Compound  Symmetry  Theory  Result
Ag₂Na₄PSb  #38  r2SCAN  computed minimum direct band gap 0.97 eV; computed band gap in the presence of spin-orbit coupling 0.90 eV
In₂Se₄Te  #87  GW (G0W0 from r²SCAN)  computed minimum direct band gap 2.47 eV; quasiparticle weight at the valence band maximum 0.76; QP weight at the CBM 0.79; computed band gap in the presence of spin-orbit coupling 2.26 eV; computed minimum direct band gap with spin-orbit coupling 2.43 eV